DD-PBE0 on HSE06 geometries gives As replacing Hf in monoclinic HfO2 (charge 0, spin 1/2, about C1 symmetry, nucleus: O with 1 As at 1.80 Å and 2 Hf at 2.16 to 2.21 Å, 1.8 Å from the atom with the most spin) (remark: this charge is never the stable one) a ¹⁷O Fermi contact term of -43.3 MHz, an anisotropic part b of the ¹⁷O hyperfine interaction (A∥ = a_iso + 2b) of -16.9 MHz, a quadrupolar coupling constant χ of oxygen-17 of -7.18 MHz and a N↑ − N↓ in the atom's Voronoi cell of 0.098 electrons.
r2SCAN on HSE06 geometries predicts that Pt on Si's site in α-quartz SiO2 (space group P3221) (charge 0, spin 1, about C2 symmetry, nucleus: O with 1 Si at 1.63 Å and 1 Pt at 1.89 Å, 1.89 Å from the atom with the most spin, mean of 2 alike) (remark: in a test radical the isotropic part was over 25% off the all-electron value) has a ¹⁷O Fermi contact term of -15.8 MHz and an anisotropic part b of the ¹⁷O hyperfine interaction (A∥ = a_iso + 2b) of -18.6 MHz.
DD-PBE0 on HSE06 geometries predicts that Mg replacing Zn paired with Zn on the Ga site in monoclinic ZnGaInO4 (space group P2/m) (Ga and Zn ordered in rows, charge 0, spin 1/2, about C1 symmetry, nucleus: O with 1 Ga at 1.94 Å, 1 Mg at 2.04 Å and 1 Zn at 2.08 Å, with the most spin) has a ¹⁷O Fermi contact term of -50.2 MHz, an anisotropic part b of the ¹⁷O hyperfine interaction (A∥ = a_iso + 2b) of -120 MHz, a quadrupolar coupling constant χ of oxygen-17 of -12.8 MHz and a N↑ − N↓ in the atom's Voronoi cell of 0.785 electrons.
DD-PBE0 on HSE06 geometries predicts that P on Al's site in alpha-Al2O3 (space group R-3c) (charge -1, spin 1/2, about C3 symmetry, nucleus: O with 3 Al at 1.84 to 1.94 Å and 1 P at 1.88 Å, 1.88 Å from the atom with the most spin, mean of 3 alike) has a ¹⁷O Fermi contact term of 3.42 MHz, an anisotropic part b of the ¹⁷O hyperfine interaction (A∥ = a_iso + 2b) of -6.82 MHz, a quadrupolar coupling constant χ of oxygen-17 of 1.93 MHz and a N↑ − N↓ in the atom's Voronoi cell of 0.038 electrons.
r2SCAN on HSE06 geometries gives a vacancy of O in beta-Ga2O3 (space group C2/m) (charge +1, spin 1/2, on the O site with 3 Ga at a mean 1.91 Å, about Cs symmetry, nucleus: O with 3 Ga at 1.84 to 1.95 Å, 1.84 Å from the atom with the most spin, mean of 2 alike) (remark: this charge is never the stable one; in a test radical the isotropic part was over 25% off the all-electron value) a ¹⁷O Fermi contact term of -47.3 MHz and an anisotropic part b of the ¹⁷O hyperfine interaction (A∥ = a_iso + 2b) of -9.98 MHz.